crystal	symmetry	case	method	remark	result
Al$_{5}$Ge$_{3}$	P1, #1	-	DFT (PBEsol)	-	elastic Debye temperature θ$_{D}$ 303.6 K
Zr2Ir	I4/mcm	-	rev-vdW-DF2	without LO-TO splitting	top zone-centre optical mode 205 cm-1
Rb3Na2I5	Immm	-	DFT-LDA	doubtful: it includes the strain energy of another functional's geometry	enthalpy of formation -1.62 eV/atom
Al2CS	P-4m2	-	DFT (PBEsol)	without LO-TO splitting	top zone-centre optical mode 713 cm-1
K4OBrI	#107	-	DFT (PBEsol)	-	elastic tensor component C$_{33}$ 31.30 GPa; elastic tensor component C$_{44}$ 4.45 GPa; Poisson's ratio (Hill) 0.286; polycrystalline P-wave velocity 3.089 km s⁻¹; polycrystalline transverse sound velocity 1.692 km s⁻¹; elastic Debye temperature θ$_{D}$ 176.1 K
WTaSe$_{3}$S	Pm, #6	-	HSE06+D3(BJ)	-	atomic volume 18.9 Å³/atom
Ga4TeSeS2	No. 8	+2% biaxial (100) strain at constant perpendicular cell length	rVV10	without LO-TO splitting	top zone-centre optical mode 302 cm-1
GaCu$_{3}$Hf$_{2}$	R$\bar{3}$m, #166	-	PET-OMat-S (machine-learned potential)	without LO-TO splitting	top zone-centre optical mode 285 cm-1
SnSrF$_{6}$	P312, #149	+5.4% shear strain between [11-20] and [1-100]	r2SCAN meta-GGA	-	strain energy 0.904 meV atom⁻¹; shear stress τ 0.318 GPa
AlNiCoTi	Pmmm, #47	-	DFT (PBEsol)	-	enthalpy of formation -0.54 eV/atom
In2Ga2TeSeS2	Cm	-	HSE06+D3(BJ)	-	directionally averaged hole effective mass (harmonic mean) 0.299 mₑ; Hill shear modulus 18.86 GPa; Hill Young's modulus E$_{H}$ 47.48 GPa; maximum zone-centre vibrational frequency of the computational cell 336.1 cm-1; excess enthalpy over a mechanical mixture of Cm Ga$_{4}$TeSeS$_{2}$ and Cm In$_{4}$TeSeS$_{2}$ 8.653 meV atom⁻¹; Poisson's ratio (Hill) 0.259
Zr$_{6}$C$_{5}$	C2/m, #12	-	LAK	doubtful: it includes the strain energy of another functional's geometry	enthalpy of formation -0.94 eV/atom